* Cu (Fm-3m), adsorbed atomic Br on the (111) surface, unreconstructed, with the A step (close-packed, with a square microfacet), on the vicinal (557) surface with terraces 12.4 Å wide, one Br per 7.6 Å of step, with Br in the terrace's middle, in an hcp hollow, bonded to 3 Cu of the terrace: DFT (PBEsol) (remark: converged only to about 0.04 eV) WF shift vs. the pristine surface 0.01 eV
* AlAs, Be on the Al site neighboring O on the As site, charge 0, C3v symmetry: PBEsol at r2SCAN's lattice average O–Al bond length (3 bonds of the defect O, 64-site supercell, single k-point) 1.925 angstrom, average Be–As bond length (3 bonds of the defect Be, 64-site supercell, single k-point) 2.207 angstrom
* α-cristobalite SiO2(101) with 4.9 single silanols per nm², band of the O-H stretch of weakly hydrogen-bonded OH bonded to Si (the lower in wavenumber of 2 such; 2 modes per cell) at the reacting site after the step O-H* + RuCpEt(CO)2 → O-Ru(C5H5)(CO)2* + C2H6, 1.6 nm² cell: DFT (PBEsol) (remark: the product may have lower forms) average length of the stretching bonds 0.979 angstrom
* CH₂C(CH₂)N* → CH₂C(CH)N* + H* on the Ni/Si-terminated NiSi(010) surface (lattice parameters b < a < c): harmonic transition-state theory on RPBE//rev-vdW-DF2 (remark: the surface itself rearranges) log10 of the rate constant of the forward reaction in s⁻¹ at 200 °C 0.4, log10 of the rate constant of the forward reaction in s⁻¹ at 300 °C 2.6, log10 of the rate constant of the forward reaction in s⁻¹ at 400 °C 4.2, base-10 logarithm of the per-site reverse rate constant in s⁻¹ at 300 °C and unit coverages 7.4
* rutile GeO2 (P42/mnm), Be on Ge's site: r2SCAN meta-GGA number of unpaired electrons (q = 0) 0.0, number of unpaired electrons (q = -1) 1, number of unpaired electrons (q = -2) 0.0, m_loc(Be), q = -1, PAW-sphere projection -0.01 μB
* MgO, Ti on the Mg site neighboring a Mg monovacancy, in its lowest form at each charge: HSE06 hybrid DFT (remark: the supercell may bias an open shell's anisotropy; not checked against measurements) thermodynamic transition level ε(-1/-2) relative to the valence band maximum at a hydrostatic volumetric strain of -1.5% 5.909 eV, thermodynamic transition level ε(-1/-2) relative to the valence band maximum at a hydrostatic volumetric strain of +1.5% 5.759 eV, ε(-1/-2) − E_VBM at -2% (001) biaxial strain, lowest-energy orientation 5.912 eV, ε(-1/-2) − E_VBM at +2% (001) biaxial strain, lowest-energy orientation 5.688 eV, thermodynamic transition level (-1/-2) relative to the valence band maximum, uniaxial stress along [110] giving -1% strain, energetically preferred orientation 5.829 eV, thermodynamic transition level (-1/-2) relative to the valence band maximum, uniaxial stress along [110] giving +1% strain, energetically preferred orientation 5.760 eV
* vapor-phase conversion of TaI₅ and BCl₃ into TaClI₄ and BCl₂I by exchange of ligands: ωB97X-D3(BJ) entropy change at 298 K and 1 bar from the separated reactants to the singlet activated complex of step 2 of 2 -167.3 J/(mol K), ΔE_ZPE (separated reactants → transition state of singlet step 2 of 2) -0.2 kJ/mol
* GaN, Li on the Ga site neighboring S on the N site, in its lowest form at each charge: HSE06 hybrid DFT (remark: not checked against measurements) relaxation volume ΔV_rel of the 0 charge state 11.9 Å^3, formation energy sensitivity to equibiaxial tensile strain in the (001) plane for the defect with charge 0, ∂E_form/∂ε -259 meV/%, strain derivative of the defect formation energy for uniaxial stress along [100] (tensile strain positive), charge state 0, minimum over defect orientations -100 meV/%, maximum ∂E_form/∂ε over orientations, uniaxial tension along [100] with lateral relaxation, charge state 0 -82 meV/%
* amorphous indium-gallium oxide (1:5 In:Ga), Ga atom (bonded to 5 O; to 4 O without the defect; 3.80 Å from the defect) at an O vacancy holding one H (charge +1; as H on metal; the missing O was bonded to 3 Ga; nearest metals Ga at 1.8 Å, Ga at 2.0 Å, Ga at 2.1 Å, Ga at 3.1 Å and Ga at 3.6 Å): LAK on r2SCAN geometries (remark: such values missed their lab check; a learned potential made the glass) ⁷¹Ga C_Q -20.0 MHz
* 1.4×10²¹ cm⁻³ Be-doped InAlP₂ (P-4m2 host, Al-site dopant fraction 12.5%), ordered alloy, periodic array of neutral dopants, at the undoped r2SCAN lattice, no spin-orbit coupling: TASK on r2SCAN geometries (remark: not checked against measurements) E_VBM − EF of the pure host at equal hole concentration with a homogeneous compensating background charge 0.303 eV
* substitutionally Cl-doped HfS₂ (P-3m1, 5.56% of S sites, 1.7×10²¹ cm⁻³), bulk layered crystal, periodic array of neutral dopants, at the undoped r2SCAN+rVV10 lattice, no spin-orbit coupling: r2SCAN on r2SCAN+rVV10 geometries (remark: the same calculation in HSE06 missed its lab check) optical m* for n-type carriers 0.775 m₀, bare free-carrier plasmon energy 1.72 eV
* H₃PO₄-mediated Si-O bond rupture of Si(C(CH₃)₃)(OH)₂-OSiH₃ in aqueous solution, a cluster model of a low-dielectric-constant film or silane monolayer, 3 further explicit waters, etchant at 1 mol/L, an alternative to the lowest path found, associative path: LC-ωPBE-D3(BJ)/SMD//B3LYP-D4 (remark: this method missed its lab check) activation free energy at 25 °C (largest rise from the reactants or any earlier minimum) 98.6 kJ/mol
* bare (101̄0) face of beta-Si₃N₄, surface N atom (bonded to 3 Si; 2.0 Å below the adsorbate-free surface's top heavy atom; N-Si 1.75 to 1.77 Å) beside intact adsorbed aniline, coverage 0.76 per nm²: HSE06 ΔSCF on r2SCAN+rVV10 geometries (remark: its lab check passed, but had no case like this; at best metastable, as a reacted form is lower; a bond of the surface opens) N 1s binding energy (referenced to the vacuum level of the adsorbate-free surface, calibrated to one measured line) 403.42 eV, N 1s core-level shift with respect to the substrate line -0.16 eV
* a Ga vacancy with added 2 H near the interface of SiO2 on the polar faces of GaN, 3.3 Å into the GaN from interface 1, the Ga face, (0001), of GaN against SiO2: r2SCAN meta-GGA (remark: one site in one model; the defect moves or rebonds away from this site; not checked against measurements) Eb(2 H), free-atom reference, positive if bound, EF at EV(GaN) 8.87 eV
* one Br atom on free-standing graphene with a Stone-Thrower-Wales defect: transition-state theory on r2SCAN+rVV10 (remark: not checked against measurements; bonds of the sheet break open; the atom probably desorbs more easily than it passes; rough, by a factor of ten or more; no tunnelling) log10 of the hopping rate in 1/s over the barrier through the sheet, from the landing position at 25 °C -114.9, log₁₀ of the TST pre-exponential factor in s⁻¹ for through-sheet crossing from the landing site, 25 °C 11.0, log10 of the hopping rate in 1/s over the barrier through the sheet, from the landing position at 400 °C -44.7, log₁₀ of the TST pre-exponential factor in s⁻¹ for through-sheet crossing from the landing site, 400 °C 11.1
* the aqueous cleavage of the Si-Ge bond of Si(OH)F2-GeH3 (a cluster model of SiGe) by HF2⁻, 3 further explicit waters, etchant at 1 mol/L, associative path: PBE0-D3(BJ)/SMD//B3LYP-D4 (remark: this method missed its lab check; in ωB97M-V/SMD it lies below a neighboring minimum, so is no barrier from that side) relative Gibbs energy of TS4 (hydrogen transfer, 25 °C, separated reactants taken as zero) 9.6 kJ/mol, Gibbs free energy of TS5 (H transfer) relative to the separated reactants at 25 °C 4.6 kJ/mol
* uncovered (0001) face of ruthenium, surface Ru atom (bonded to 9 Ru, and to Ni of the adsorbate; level with the adsorbate-free surface's top heavy atom; one of 2 alike) beside intact adsorbed NiCp2, coverage 0.99 per nm²: PBEsol ΔSCF on r2SCAN+rVV10 geometries (remark: its lab check passed, but had no case like this; partly dissociated, with a bond stretched by over 18%) BE(Ru 3d5/2) relative to the Fermi edge with single-line experimental calibration 279.72 eV, Ru 3d5/2 core-level shift with respect to the substrate line -0.28 eV
* amorphous indium-zinc oxide (2:1 In:Zn), O atom (bonded to 1 In and 3 Zn; 3.43 Å from the defect) at an O vacancy (charge +2; the missing O was bonded to 4 In; nearest metals In at 2.4 Å, In at 2.5 Å, In at 2.5 Å, In at 2.7 Å and Zn at 3.5 Å): r2SCAN meta-GGA (remark: such values missed their lab check; a learned potential made the glass; the sign means little, as η is near 1) ¹⁷O quadrupolar coupling constant C_Q 1.46 MHz, quadrupolar asymmetry 0.93
* ferroelectric orthorhombic HfO₂, F on the O site neighboring an O monovacancy, charge 0, spin 1/2, on the O site with 3 Hf at a mean 2.10 Å and the O site with 4 Hf at a mean 2.18 Å, about C1 symmetry, nucleus: F with 3 Hf at 2.13 to 2.33 Å, part of the defect, 2.33 Å from the atom with the most spin: PBEsol on HSE06 geometries (remark: the electron may be partly the host's own; in a test radical the isotropic part was over 25% off the all-electron value) a_iso(¹⁹F) 150 MHz, anisotropic ¹⁹F hyperfine constant b (A∥ = a + 2b) 19.4 MHz
* the gas-phase oxidative addition Pt(CH3)2 + HF → PtH(CH3)2F: transition-state theory with Eckart tunneling on ωB97M-V//ωB97X-D3(BJ) (remark: this method missed its lab check on rates; may be far slower at low pressure) decadic logarithm of the reaction rate constant in cm³ per molecule per second at 100 °C in the high-pressure limit -20.3, decadic logarithm of the reaction rate constant in cm³ per molecule per second at 200 °C in the high-pressure limit -18.7, decadic logarithm of the reaction rate constant in cm³ per molecule per second at 300 °C in the high-pressure limit -17.6, decadic logarithm of the reaction rate constant in cm³ per molecule per second at 400 °C in the high-pressure limit -16.8
* amorphous InGaZnO4 (cooled at 270 K/ps), O atom (neighbours In at 2.05 Å (which has 5 O), Zn at 2.09 Å (5 O), In at 2.11 Å (5 O), In at 2.45 Å (6 O)), defect-free, quenched sample 6, 1 eV broadening, energy scale calibrated to ZnO's measured peak: r2SCAN with a full core hole (remark: not checked against measurements; a learned potential made the glass) O K-edge absorption cross section at the 1st of 3 peaks 0.89 Mb, O K-edge XANES peak height (absolute cross section, 2nd of 3 peaks) 0.84 Mb, σ_peak (O K-edge XAS, peak 3 of 3) 0.76 Mb
* a-In–Ga–Zn–O with cation ratio In:Ga:Zn = 1:2:1, In atom (with a share of the trapped electrons; neighbours O at 2.14, 2.20, 2.25, 2.26 and 2.27 Å; nearest metal Ga at 2.81 Å; 2.0 Å from the defect) at an O vacancy with one H 3.9 Å away (charge -1; as H on metal; the missing O was bonded to 1 In, 2 Ga and 1 Zn; the metals nearest to the vacant site are Ga at 1.8 Å, In at 2.0 Å, In at 2.2 Å, Zn at 2.5 Å and In at 3.2 Å): LAK on r2SCAN geometries (remark: such values missed their lab check, which had only other elements; a learned potential made the glass; the structure isn't a minimum in HSE06; metals trap two of the electrons, and in HSE06 such forms are almost never as stable as charge +1; the sign means little, as η is near 1) indium-115 quadrupolar coupling C_Q 105 MHz, quadrupolar asymmetry 0.90
* the reaction Rh(acac)(cod)* → Rh(CH3C(O)CHC(CH2)O)(cod)* + H* on Rh(211), acac: acetylacetonate, cod: 1,5-cyclooctadiene: harmonic transition-state theory on r2SCAN+rVV10//rev-vdW-DF2 (remark: the same calculation in rev-vdW-DF2 missed its lab check on barriers; the slab's lower magnetic state isn't used) log10 of the rate constant of the forward reaction in s⁻¹ at 200 °C 9.8, log10 of the rate constant of the forward reaction in s⁻¹ at 300 °C 10.3, log10 of the rate constant of the forward reaction in s⁻¹ at 400 °C 10.7, base-10 logarithm of the per-site reverse rate constant in s⁻¹ at 300 °C and unit coverages 4.5
* Mo (Im3̄m), pair of boron and nitrogen interstitials, 108-site supercell, 3.66 Å apart, sharing 1 host neighbour, B beside 6 Mo, N beside 6 Mo: RPBE on rescaled r2SCAN geometries (remark: not checked against measurements; the interaction reaches far, so further shells and periodic images may matter) binding energy Eb (positive values indicate an attractive interaction) 0.392 eV